Calculated properties

With vdW-DF3-opt1, we obtain for Zr4N3 [P-1] a DOS near EF (about ±0.4 eV) of 0.387 states/eV per atom. With HSE, we obtain for the (1 1 0) surface of Mg4Ag5Sn [P4/mmm] (film 7.2 angstroms in thickness) an E_vac − EF of 4.03 eV. With HSE, we obtain for Ni8CuAu [C2/m] (remark: doubtful: the cell isn't fully relaxed) a calculated band-gap energy of 0.00 eV. With rVV10, we obtain for MoReS3Te [Pm] a lowest ω_opt(Γ) (< 0 if imaginary) of 85.68 cm-1. Calculations on the (1 0 0) surface of IrAsTe [Pmn2_1] (film 5.9 angstroms in thickness) with LDA yield an E_vac − EF of 5.19 eV. With PET-OMat-S (machine-learned potential), we obtain for GdCu2Ge2 [I4/mmm] an enthalpy of formation of -0.51 eV per atom. Calculations on a neutral Rh vacancy in FeRhPdZn [F-43m] (32-atom cell) with r²SCAN yield a DOS near EF (about ±0.4 eV) of 0.531 states/eV per atom, a spin polarization near the Fermi level of -53.55 %, a net spin magnetisation per cell of 32.41 Bohr magnetons and a highest spin magnetic moment among all atomic sites of 3.468 Bohr magnetons. With HSE, we obtain for the (10-10) surface of RuAl6Si2 [P-62m] (11.7 Å film) (remark: doubtful: it includes the strain energy of another functional's geometry) a surface energy of 0.83 J/m2. With PBEsol+SOC, we obtain for NpAs2 [P4/nmm] a calculated band-gap energy of 0.00 eV. Experimentally, WS2 (R3m) has a = 3.162, c = 18.5 Å (3R) and a density of 7.73 g/cm³ (3R). With r2SCAN+D3(BJ), we obtain for 3R-WS2 [R3m] a unit cell dimension a of 3.171 Å, a unit cell dimension c of 18.56 Å, a theoretical density of 7.646 g cm⁻³, a mean NN distance of 2.405 Å and a S–neighbour distance averaged over the 3 closest atoms of 2.405 Å. Calculations on Rh_Ca in CaAl2O4 [P2_1/m] (1/4 substitution) with GGA-PBEsol yield a net spin magnetisation per cell of 3 Bohr magnetons and a highest spin magnetic moment among all atomic sites of 2.147 Bohr magnetons. Calculations on Si_Al in La3TiAlS7 [P6_3] (1/4 substitution) with r²SCAN yield a DOS near EF (about ±0.4 eV) of 0.200 states/eV per atom, a spin polarization near the Fermi level of 51.39 %, a net spin magnetisation per cell of 7 Bohr magnetons and a highest spin magnetic moment among all atomic sites of 1.452 Bohr magnetons.